First-principles data

* MgHg2Se3 (Imm2), neutral Hg vacancy, Hg-rich: r²SCAN+rVV10 formation energy E$_f$ 2.29 eV
* Zn7Pd(O2)8 (R-3): DFT (r2SCAN) maximum magnetic moment on an individual atom 1.23 μ_B, magnetization 0.00 T, lowest energy among non-FM spin configurations, referenced to FM -2 meV per magnetic atom
* trigonal CsNb$_{12}$S$_{16}$ (P$\bar{3}$, no. 147), nonmagnetic calculation: DFT (r2SCAN) cell volume per atom 19.2 A^3/atom
* RbNi5As3 (Cmcm): DFT (r2SCAN) modulus of rigidity 54 GPa, tensile modulus 139 GPa
* tetragonal Fe2B (I4/mcm): DFT (r2SCAN) crystallographic density D$_x$ 7.41 g/cm^3, signed distance to the hull of all other phases (positive above) -28 meV per atom, atomization energy per atom 5.42 eV/atom, density of states at the Fermi level 0.51 per eV per atom [measured: density = 7.38 g/cm³ (tetragonal)]
* monoclinic Sr$_2$AuGe$_2$ (C2/m, no. 12), interstitial N: DFT (r2SCAN) single-atom nitrogen binding energy in the host 0.01 eV, V(host + one N atom) − V(host) 7.2 Å^3, net spin moment change of the simulation cell after inserting one nitrogen atom 0.00 μ_B
* tetragonal TaNb$_2$O$_6$ (P4$_2$/mnm, no. 136): hybrid DFT (HSE06) (remark: without spin-orbit coupling) HSE06 minimum same-k energy spacing from the lowest conduction band to the next near the conduction band minimum (up to 5 eV) 0.00 eV
* triclinic AgHg$_8$Zn$_3$Se$_{12}$ (P1, no. 1): r²SCAN+rVV10 crystallographic density D$_x$ 7.37 g/cm^3, signed distance to the hull of all other phases (positive above) 45 meV per atom, atomization energy per atom 2.28 eV/atom, density of states at the Fermi level 0.27 per eV per atom
* cubic BaZrO3 (Pm-3m): DFT (r2SCAN) crystallographic density D$_x$ 6.18 g/cm^3, signed distance to the hull of all other phases (positive above) -52 meV per atom, atomization energy per atom 6.85 eV/atom [measured: density = 6.26 g/cm³ (cubic, theoretical density)]
* monoclinic CaLaCrTiO$_6$ (Pc, no. 7), neutral O-site vacancy: r²SCAN+U vacancy-induced change in total magnetic moment 0.00 μ_B
* AgAlGeSe4 (I-4): r²SCAN+rVV10 modulus of rigidity 19 GPa, tensile modulus 49 GPa
* Co(H2PO2)Cl·H2O (Pbca): r²SCAN+rVV10 heat of formation -1.13 eV/atom
* tetragonal BeNi$_{32}$N$_{16}$ (I4/mmm, no. 139), nonmagnetic calculation: DFT (r2SCAN) crystallographic density D$_x$ 7.73 g/cm^3, atomization energy per atom 4.56 eV/atom, density of states at the Fermi level 0.732 per eV per atom
* monoclinic Ag$_5$Sn$_2$ (C2/c, no. 15): DFT (r2SCAN) bulk modulus K 82 GPa
* monoclinic La$_2$Rh$_2$In (C2/c, no. 15), compare: mixture: DFT (LDA) V$_{LDA}$ 22.11 A^3/atom, E$_f$ (LDA) -0.702 eV/atom
* orthorhombic LaRhGa$_3$ (Cmcm, no. 63), neutral Ga-site vacancy: DFT (r2SCAN) vacancy-induced change in total magnetic moment 0.00 μ_B